Computed values

Within r²SCAN, a Zn atom (bonded to 4 O; 2.76 Å from the defect) at an O vacancy (charge +2; the missing O was bonded to 4 Zn; nearest metals Zn at 2.1 Å, Zn at 2.6 Å, Zn at 2.7 Å, Zn at 2.8 Å and Zn at 3.4 Å) in gallium zinc oxide (amorphous, 1 Ga per 5 Zn) (remark: such values missed their lab check; a learned potential made the glass) is found to have a ⁶⁷Zn C_Q of 40.8 MHz and a quadrupolar asymmetry of 0.47.
An N atom (bonded to 2 C, and to Ge of the surface) of intact adsorbed pyridine on Cl/Si0.5Ge0.5(100)-(2×1) with two Cl per dimer, one on each atom (0.82 nm⁻² coverage) was studied in r2SCAN on r2SCAN+rVV10 geometries (remark: one random arrangement of the alloy; a bond of the surface opens; less sure, as electrons probably drifted into a level that the hole pulls down), where its Bader charge of N with the core hole (hole charge included) equals -1.25 e and its Bader electrons gained by the adsorbate upon core-hole creation (overestimates the charge transfer) equals 0.36.
An O atom (bonded to 1 In and 2 Ga; 3.26 Å from the defect) at an O vacancy (charge +2; the missing O was bonded to 1 In and 2 Ga; nearest metals Ga at 2.3 Å, Ga at 2.4 Å, In at 2.6 Å, Zn at 2.8 Å and Ga at 3.1 Å) in amorphous In-Ga-Zn oxide (In:Ga:Zn = 2:3:1) was studied in r²SCAN (remark: not checked against measurements; a learned potential made the glass; includes a lasting rearrangement of the glass; without the cell's charged background, about 0.2 eV higher per unit of positive charge; with the core hole its sign may differ), where its O 1s XPS binding energy shift (initial-state approximation) referenced to the mean of all O sites in the defect-free film equals -0.39 eV and its initial-state chemical shift of the O 1s XPS binding energy from the same atom's defect-free value equals 0.13 eV.
Within r2SCAN+rVV10//rev-vdW-DF2, CH3CH(CH2)CH3* → CH3C(CH2)CH3* + H* on Al/Ru-terminated RuAl(110) (remark: the same calculation in rev-vdW-DF2 missed its lab check; the slab's lower magnetic state isn't used) is found to have a reaction barrier measured from the adsorbed reactant of 0.09 eV.